Calculated properties

SCAN run on B2 AuZn, In(Au) defect, dopant: In, 25% finished: density of states within about 0.4 eV of the Fermi level = 0.252 states/eV per atom
PBE run on Li2CSe3 [P63/mcm, hexagonal] finished: density of states within about 0.4 eV of the Fermi level = 0.177 states/eV per atom
SCC-DFTB (tight binding) run on hcp Ag [P63/mmc], neutral Ag vacancy, 36-atom cell finished: density of states within about 0.4 eV of the Fermi level = 0.350 states/eV per atom
PBE run on fluorite-type cobalt disilicide [Fm-3m, cubic] (remark: doubtful) finished: density of states within about 0.4 eV of the Fermi level = 0.381 states/eV per atom
PBE run on CoNiIn2 [P4/mmm], Al substituting for Ni, 25% Al finished: density of states within about 0.4 eV of the Fermi level = 0.553 states/eV per atom, spin polarisation near the Fermi level = -24.66 %, net spin moment of the cell = 2.436 μB, largest spin moment on one atom = 0.728 μB
LDA run on TiMo [Cmmm], neutral Mo vacancy, 32-atom cell finished: density of states within about 0.4 eV of the Fermi level = 1.136 states/eV per atom
rSCAN run on orthorhombic osmium diboride, B(i)⁰ defect, cell size N_atoms = 24 finished: density of states within about 0.4 eV of the Fermi level = 0.216 states/eV per atom
r²SCAN run on kappa-Hf9W4S, S(i)⁰ defect, cell size N_atoms = 28 finished: density of states within about 0.4 eV of the Fermi level = 0.681 states/eV per atom